ε-ZrH2 (I4/mmm), O substituting for H, 1 in 32; r²SCAN; density of states within about 0.4 eV of the Fermi level 0.264 states/eV per atom
PbHgPt10Si2 (Pmmm); GGA-PBEsol; lattice constant a 3.949 Å; lattice constant b 7.150 Å; lattice constant c 7.897 Å